First-principles data

reaction Ru(acac)2* + O* → Ru(acac)* + CH3C(O)2CHC(CH3)O* on Ru(10-15), acac: acetylacetonate
functional: RPBE//rev-vdW-DF2
remark: a much lower path may exist
ΔE‡ from the separately adsorbed reactants: 2.61 eV

first transition state (TS1) of aqueous Si–N bond cleavage by H2O, assisted by H2SO4, in the Si(NH2)3-NH2 cluster model of silicon nitride, 3 further explicit waters, etchant at 1 mol/L, its parts already together, associative path; at this point: Si-O forms
functional: B3LYP-D4/C-PCM
interatomic distance r(Si-N) for the bond to the departing group: 1.828 angstrom
imaginary frequency magnitude: 59 cm⁻¹
silicon–oxygen separation along the forming bond: 2.867 angstrom
angle between the incoming and leaving groups at the reaction center: 166 degrees

bare Ge(100) slab with buckled Ge–Ge dimers in p(2×2) periodicity, BCl3 adsorbed, lateral cell area: 1.28 nm²
functional: r2SCAN+rVV10
remark: the adsorbed molecule has a nearly broken bond
non-dissociative adsorption energy (negative if bound): -0.99 eV

an adlayer of CO on Si-terminated NbSi2(10-12), 1.53 nm² cell
functional: rev-vdW-DF2
Φ at 0.7 adsorbates per nm²: 5.03 eV
average QTAIM (Bader) charge per adsorbate at 0.7 nm⁻²: -0.37 e
Φ at 2.0 adsorbates per nm²: 5.17 eV
average QTAIM (Bader) charge per adsorbate at 2.0 nm⁻²: -0.37 e
Φ at 3.9 adsorbates per nm²: 5.33 eV
average QTAIM (Bader) charge per adsorbate at 3.9 nm⁻²: -0.69 e